* amorphous SiO2 with 4.1 OH/nm², reaction [C5H13O2Si]* + Mo(PhEt)2 → [C5H13O2Si]Mo(PhEt)* + PhEt (Mo(PhEt)2 = bis(ethylbenzene)molybdenum) at a full inhibitor layer of trimethoxy(propyl)silane (bound by Si(nPr)(OMe)3 + H* → SiC5H13O2* + CH4O; 2.8 per nm²), 1.45 nm² surface unit cell: rev-vdW-DF2//r2SCAN+rVV10 (remark: not checked against measurements; from a constrained structure, not a true saddle; one patch of a glass that a learned potential made; the slab has a lower form) energy of the transition state with respect to the separated reactants 2.26 eV, activation energy Ea referenced to the adsorbed state 2.88 eV